First-principles data

RuPbBa₂O₆ (C2/m, monoclinic) by DFT (PBE) → a-axis lattice constant 11.08 Å, length of lattice vector b 3.378 Å, length of lattice vector c 8.051 Å, volumetric mass density 7.482 g/cm^3, average nearest-neighbour interatomic distance 2.220 Å, angle between the a and c axes of the conventional cell 90.09 degrees
AlSc₂Y₂N₅ (Cm, monoclinic), -3.6% [100] uniaxial strain, lateral dimensions fixed by DFT (PBEsol) → energy relative to the unstrained structure 20.19 meV atom⁻¹, σ_uniaxial (tensile > 0) -15.41 GPa
germanium nitride (I-43d, cubic) by DFT-LDA (remark: doubtful: it includes the strain energy of another functional's geometry) → heat of formation -0.4 eV/atom; vs observed: Ge3N4 (phase not stated): formation enthalpy = -15.7 kcal/mol (298 K)
B₇N₄P₃ (R3m, rhombohedral), biaxially strained by -1.5% in the (0001) plane by PET-MAD-S 1.6 (machine-learned potential) → volume 8 A^3/atom
fluorite-type magnesium hydride by DFT (PBEsol) → N(E) within ~0.2 eV of E_F 0.085 states/eV per atom, ΔE relative to the rutile structure 90.04 meV atom⁻¹
ordered Ta₀.₅Nb₀.₅C (R-3m, rhombohedral), +3% [11-20] uniaxial strain, lateral dimensions fixed by PET-OMat-S (machine-learned potential) → energy relative to the unstrained structure 15.36 meV atom⁻¹, σ_uniaxial (tensile > 0) 14.11 GPa
FeNiTi2O6 (R3) by PBE+U → volume 11 A^3/atom
PbAu₂S₃ (Cc, monoclinic), uniaxial [010] strain of +1% by HSE06@PBE → calculated smallest direct gap 0.814 eV
Al₃Ti₂ (R-3m, rhombohedral) by EAM (force field) (remark: without LO-TO splitting) → maximum zone-center phonon frequency (no LO-TO splitting) 266 cm⁻¹
Sn₇Zn₅ (I4mm, tetragonal) by DFT (PBE) → calculated E_g 0.0 eV
Hf2Sn2S7Se (Cm), +2% biaxial strain in the (001) plane by DFT (PBEsol) → a-axis lattice constant 12.96 Å, length of lattice vector b 7.396 Å, length of lattice vector c 7.290 Å, volumetric mass density 5.215 g/cm^3, average nearest-neighbour interatomic distance 2.547 Å, min. Se–1NN distance 2.670 Å
diphosphorus triselenide, nanosheet, uniaxial strain of +1% in the sheet plane, transverse to the shortest primitive vector by DFT (PBE) (remark: doubtful: it relaxed to a cell whose proportions differ from the given one's by over 8%) → electron effective mass 1.24 m₀
ordered Sn₀.₅Ge₀.₅O₂ (Pmn2₁, orthorhombic) by PBE0@PBE → calculated smallest direct gap 3.514 eV
NiPtGeSi (Pm, monoclinic) by AM05 (remark: doubtful: it includes the strain energy of another functional's geometry) → heat of formation -0.6 eV/atom
ordered PbZr₀.₅Hf₀.₅O₃ (P4mm, tetragonal) by DFT (PBEsol) → electron effective mass 0.32 m₀
Pt₄RuMoSi₆ (Pm, monoclinic), sheared by +3.38% between the [010] and [001] axes by PET-OMat-S (machine-learned potential) → energy relative to the unstrained structure 5.787 meV atom⁻¹, σ_shear 3.713 GPa